Simulation summary

* Cd3S2Te (space group Fdd2), (010) surface, 12.8 Å film: r²SCAN-L theoretical band gap 1.56 eV
* MgSc2Ni (space group P4/mmm), (1 1 0) face, 4.5-Å-thick slab: HSE12s theoretical band gap 0.00 eV
* ZrSeTe (space group Cm), 2D sheet, 1L: SG4 theoretical band gap 0.00 eV
* Pd2B (space group Pnnm), (010) surface, 12.7 Å film: HSEsol theoretical band gap 0.00 eV
* CuAsSe2 (space group Pna21), (1 0 0) face, 3.8-Å-thick slab: HSE06 theoretical band gap 1.53 eV
* gadolinium nickelate (GdNiO3) (space group Pnma): HSE06 theoretical band gap 0.00 eV
* LaRuSbO6 (space group P312): PBEsol+DMFT theoretical band gap 0.58 eV
* Ge2TeSe (space group P4/mmm): HSE06 theoretical band gap 0.22 eV
* Hf5TaC6 (space group C2/m), (010) surface, 14.6 Å film: HSEsol theoretical band gap 0.00 eV
* HfTiV2O8, thin (100)-oriented layer, ~10 Å thick, indexed on the ordered crystal's axes, outermost O replaced by S: HISS theoretical band gap 0.00 eV
* LaBi2Sb2 (space group Cmcm), (0 0 1) face, 9.5-Å-thick slab: r²SCAN theoretical band gap 0.00 eV
* Al2SbP (space group I-42d): HSE12s theoretical band gap 1.27 eV